DFT results

* nickel dioxide (NiO2) (Fd-3m), -1% (001) biaxial strain: MACE-MPA-0 (machine-learned potential) total energy per atom referenced to zero strain 1.387 meV per atom, average of the two in-plane principal stresses (tension taken as positive) -2.154 GPa
* paratellurite (tellurium dioxide): PBE relative total energy (P41212 phase taken as zero) 0.00 meV per atom